With DFT-PBEsol, we obtain for In5ZnMg4 [P4/mmm] an E_f of -0.08 eV/atom.
Calculations on a neutral S vacancy (site 2 of 2) in Zn7S4Se3 [R3] (28-atom cell) with DD-RSH-CAM yield a calculated maximum gap around the Fermi energy of 3.166 eV and a calculated energy of the lowest unoccupied state relative to the highest occupied state of 3.166 eV.
With DFT-r2SCAN, we obtain for WIr2Ga [P4/mmm] an E_f of -0.39 eV/atom.
Calculations on a neutral zinc monovacancy (site 5 of 5) in Zn7NiY2 [P-4m2] (30-atom simulation cell, with respect to the elemental phases) with r2SCAN+rVV10 yield an E_form of 0.99 eV.